Simulation summary

compound & space group & system & theory & remark & defect formation energy [eV] \\
\hline
BaHf4S8 & R-3m, No. 166 & neutral vacancy on the S sublattice (V_S) (site 2 of 2), relative to the pure elements, supercell of 26 atoms & r2SCAN & - & 4.55 \\
Mg2Ag5Cu & Pbam & neutral Mg interstitial, 32-atom cell, from the pure elements & PBEsol & doubtful: a label or description may not fit the structure that was computed & 1.80 \\
Pd14ZnAs & Amm2, No. 38 & neutral vacancy on the Pd sublattice (V_Pd) (site 5 of 7), relative to the pure elements, supercell of 32 atoms & PBEsol & - & 1.43 \\
CoFeNiO4 & Imma, No. 74 & neutral vacancy on the O sublattice (V_O) (next to 1 Co, 1 Fe and 2 Ni), relative to the pure elements, supercell of 28 atoms & r²SCAN+rVV10 & doubtful: it includes the strain energy of another functional's geometry & 5.23 \\
ordered PtS0.5Se0.75Te0.75 & P1, No. 1 & neutral Te-on-Pt antisite defect (Te_Pt) (next to 2 S and 4 Te), relative to the pure elements, supercell of 24 atoms & r²SCAN+D3(BJ) & - & 2.05 \\
Pb7SnS6Se2 & P-1, No. 2 & neutral interstitial O atom (O_i), relative to the pure elements, supercell of 32 atoms & HSE06 & - & -0.15 \\
ZrAgAl & P31m, No. 157 & neutral Zr-on-Al antisite defect (Zr_Al), relative to the pure elements, supercell of 27 atoms & HSE06 & doubtful: it includes the strain energy of another functional's geometry & 2.46 \\
MgY4AuZn2 & R-3m, No. 166 & neutral Y-on-Mg antisite defect (Y_Mg), relative to the pure elements, supercell of 32 atoms & PET-MAD-S 1.6 (machine-learned potential) & doubtful & 1.12 \\
CdZn5S6 & R3, No. 146 & neutral interstitial Li atom (Li_i), relative to the pure elements, supercell of 24 atoms & LDA & - & 0.85 \\
MgSc6HfN8 & C2/m, No. 12 & neutral vacancy on the Sc sublattice (V_Sc) (site 1 of 3), relative to the pure elements, supercell of 48 atoms & PET-OMAD-S+D3(BJ) (machine-learned potential) & - & 9.36 \\
PdAu3Cu2In3 & P-62m & neutral Cu vacancy, 27-atom cell, from the pure elements & r2SCAN & - & -0.18 \\
Mo2Ir5Pt & Amm2, No. 38 & neutral vacancy on the Ir sublattice (V_Ir) (site 2 of 3), relative to the pure elements, supercell of 32 atoms & r²SCAN+SOC & - & 1.88 \\